SrYO2I [I4mm] by PBEsol => elastic stiffness c11 113.7 GPa, elastic stiffness c12 32.66 GPa, elastic stiffness c13 18.63 GPa, elastic stiffness c33 52.37 GPa, elastic stiffness c44 -6.01 GPa
SnNiPdZr [F-43m, No. 216] by SevenNet-0 (machine-learned potential) => elastic stiffness c11 127.1 GPa, elastic stiffness c12 143.3 GPa, elastic stiffness c44 16.49 GPa
Ti3TaCoAl5 [P4mm] by EAM (force field) (remark: doubtful: it relaxed to a cell whose proportions differ from the given one's by over 8%) => elastic stiffness c11 179.0 GPa, elastic stiffness c12 39.78 GPa, elastic stiffness c13 66.01 GPa, elastic stiffness c33 91.30 GPa, elastic stiffness c44 32.85 GPa
Al2FeMn [I-4m2, No. 119] by PBEsol (remark: doubtful: the cell is unstable against strain in DFT) => elastic stiffness c11 157.1 GPa, elastic stiffness c12 177.4 GPa, elastic stiffness c13 89.15 GPa, elastic stiffness c33 226.5 GPa, elastic stiffness c44 97.22 GPa
PdCa2O4 [Fd-3m, No. 227] by MACE-MPA-0 (machine-learned potential) (remark: doubtful: the cell is unstable against strain in DFT) => elastic stiffness c11 61.72 GPa, elastic stiffness c12 101.8 GPa, elastic stiffness c44 25.15 GPa
CrV4 [R-3m, No. 166] by SevenNet-0 (machine-learned potential) => elastic stiffness c11 207.0 GPa, elastic stiffness c12 241.7 GPa, elastic stiffness c13 185.1 GPa, elastic stiffness c33 242.8 GPa, elastic stiffness c44 9.87 GPa
Ni3Ta2 [P4/nmm, No. 129] by EAM (force field) (remark: doubtful: it relaxed to a cell whose proportions differ from the given one's by over 8%) => elastic stiffness c11 122.5 GPa, elastic stiffness c12 149.5 GPa, elastic stiffness c13 115.6 GPa, elastic stiffness c33 163.3 GPa, elastic stiffness c44 64.37 GPa
AlPtTa [F-43m, No. 216] by EAM (force field) => elastic stiffness c11 57.04 GPa, elastic stiffness c12 98.28 GPa, elastic stiffness c44 -52.91 GPa
Fr3As [P63/mmc, No. 194] by PET-MAD-S 1.6 (machine-learned potential) => elastic stiffness c11 9.49 GPa, elastic stiffness c12 26.72 GPa, elastic stiffness c13 7.26 GPa, elastic stiffness c33 38.92 GPa, elastic stiffness c44 3.73 GPa
Sn3Ni2 [R-3c, No. 167] by PBEsol (remark: doubtful: the cell is unstable against strain in DFT) => elastic stiffness c11 81.62 GPa, elastic stiffness c12 122.2 GPa, elastic stiffness c13 89.97 GPa, elastic stiffness c33 126.4 GPa, elastic stiffness c44 32.79 GPa
AlMo2Ti3 [P4/mmm, No. 123] by PET-OMat-S (machine-learned potential) => elastic stiffness c11 194.3 GPa, elastic stiffness c12 122.1 GPa, elastic stiffness c13 102.4 GPa, elastic stiffness c33 187.8 GPa, elastic stiffness c44 -0.82 GPa
K2CdGeSe4 [I-4] by PET-OMat-S (machine-learned potential) => elastic stiffness c11 45.70 GPa, elastic stiffness c12 16.59 GPa, elastic stiffness c13 16.54 GPa, elastic stiffness c33 17.58 GPa, elastic stiffness c44 9.27 GPa
NbScO4 [I41/a, No. 88] by SevenNet-l3i5 (machine-learned potential) => elastic stiffness c11 290.0 GPa, elastic stiffness c12 136.0 GPa, elastic stiffness c13 70.09 GPa, elastic stiffness c33 194.2 GPa, elastic stiffness c44 11.67 GPa, highest Gamma-point phonon wavenumber of the calculated cell 751.7 cm-1
Pd3ZnIn2 [P4/mmm] by SevenNet-l3i5 (machine-learned potential) (remark: doubtful: it relaxed to a cell whose proportions differ from the given one's by over 8%) => elastic stiffness c11 120.8 GPa, elastic stiffness c12 120.9 GPa, elastic stiffness c13 117.9 GPa, elastic stiffness c33 134.8 GPa, elastic stiffness c44 25.86 GPa
RbCl3 [R-3m, No. 166] by LDA => elastic stiffness c11 13.84 GPa, elastic stiffness c12 12.98 GPa, elastic stiffness c13 11.59 GPa, elastic stiffness c33 19.28 GPa
Mo2IrNiGe2 [P-4m2] by PBEsol (remark: doubtful: the cell is unstable against strain in DFT) => elastic stiffness c11 202.1 GPa, elastic stiffness c12 247.4 GPa, elastic stiffness c13 193.0 GPa, elastic stiffness c33 428.8 GPa, elastic stiffness c44 57.33 GPa
VMnYSi2 [I-4m2, No. 119] by PET-OMat-S (machine-learned potential) => elastic stiffness c11 159.0 GPa, elastic stiffness c12 108.0 GPa, elastic stiffness c13 95.37 GPa, elastic stiffness c33 226.1 GPa, elastic stiffness c44 -44.07 GPa
RbNaHgF6 [P312] by PET-MAD-S 1.6 (machine-learned potential) (remark: doubtful: the cell is unstable against strain in DFT) => elastic stiffness c11 27.59 GPa, elastic stiffness c12 24.05 GPa, elastic stiffness c13 17.03 GPa, elastic stiffness c33 28.35 GPa, elastic stiffness c44 9.30 GPa
NaF3 [R-3m] by SevenNet-l3i5 (machine-learned potential) => elastic stiffness c11 25.36 GPa, elastic stiffness c12 9.29 GPa, elastic stiffness c13 18.78 GPa, elastic stiffness c33 72.43 GPa, elastic stiffness c44 -4.64 GPa
AsSCl [P3m1, No. 156] by MACE-MPA-0+D3(BJ) (machine-learned potential) (remark: doubtful: it relaxed to a cell whose proportions differ from the given one's by over 8%) => elastic stiffness c11 -28.77 GPa, elastic stiffness c12 100.6 GPa, elastic stiffness c13 3.72 GPa, elastic stiffness c33 21.00 GPa, elastic stiffness c44 1.04 GPa
GaCuIrV [F-43m, No. 216] by r2SCAN (remark: doubtful: the cell is unstable against strain in DFT) => elastic stiffness c11 207.7 GPa, elastic stiffness c12 221.8 GPa, elastic stiffness c44 103.1 GPa
In4BaGe2 [P42/mnm, No. 136] by PBEsol (remark: doubtful: the cell is unstable against strain in DFT) => elastic stiffness c11 35.75 GPa, elastic stiffness c12 46.18 GPa, elastic stiffness c13 56.13 GPa, elastic stiffness c33 20.72 GPa, elastic stiffness c44 19.18 GPa
Cs3K3As2 [R-3m] by SevenNet-l3i5 (machine-learned potential) => elastic stiffness c11 22.87 GPa, elastic stiffness c12 23.83 GPa, elastic stiffness c13 14.66 GPa, elastic stiffness c33 43.70 GPa, elastic stiffness c44 7.47 GPa, highest Gamma-point phonon wavenumber of the calculated cell 213.6 cm-1
Al2Cu4Ti3 [P-3m1, No. 164] by EAM (force field) => elastic stiffness c11 118.6 GPa, elastic stiffness c12 55.44 GPa, elastic stiffness c13 30.04 GPa, elastic stiffness c33 136.2 GPa, elastic stiffness c44 11.65 GPa
RhMgSr2O6 [I4/m, No. 87] by MACE-MPA-0 (machine-learned potential) (remark: not the ground state) => elastic stiffness c11 193.6 GPa, elastic stiffness c12 74.07 GPa, elastic stiffness c13 80.78 GPa, elastic stiffness c33 196.4 GPa, elastic stiffness c44 -49.24 GPa
AlCuW [P3112, No. 151] by PET-MAD-S 1.6 (machine-learned potential) => elastic stiffness c11 218.9 GPa, elastic stiffness c12 157.9 GPa, elastic stiffness c13 114.8 GPa, elastic stiffness c33 333.6 GPa, elastic stiffness c44 70.49 GPa
Ta4Ru5Zn [P4/mmm] by PBEsol => elastic stiffness c11 272.0 GPa, elastic stiffness c12 286.2 GPa, elastic stiffness c13 203.8 GPa, elastic stiffness c33 356.6 GPa, elastic stiffness c44 93.89 GPa
GaAu2Sb [I-42d, No. 122] by PET-OMat-S (machine-learned potential) (remark: doubtful: the cell is unstable against strain in DFT) => elastic stiffness c11 47.31 GPa, elastic stiffness c12 44.84 GPa, elastic stiffness c13 74.80 GPa, elastic stiffness c33 176.3 GPa, elastic stiffness c44 0.60 GPa
Ag3Ti2 [P4/nmm, No. 129] by SevenNet-0 (machine-learned potential) => elastic stiffness c11 111.4 GPa, elastic stiffness c12 119.8 GPa, elastic stiffness c13 101.1 GPa, elastic stiffness c33 105.7 GPa, elastic stiffness c44 42.87 GPa
Ag2MgGeO4 [I-4, No. 82] by MACE-MPA-0 (machine-learned potential) (remark: doubtful: the cell is unstable against strain in DFT) => elastic stiffness c11 90.64 GPa, elastic stiffness c12 95.39 GPa, elastic stiffness c13 73.35 GPa, elastic stiffness c33 94.60 GPa, elastic stiffness c44 7.69 GPa
Ni5Pt2 [I4/mmm, No. 139] by SevenNet-l3i5 (machine-learned potential) => elastic stiffness c11 371.7 GPa, elastic stiffness c12 160.2 GPa, elastic stiffness c13 230.2 GPa, elastic stiffness c33 263.1 GPa, elastic stiffness c44 -1.13 GPa
Lu3YLa2O9 [P3m1, No. 156] by MACE-MPA-0 (machine-learned potential) => elastic stiffness c11 194.0 GPa, elastic stiffness c12 148.6 GPa, elastic stiffness c13 88.51 GPa, elastic stiffness c33 158.1 GPa, elastic stiffness c44 65.33 GPa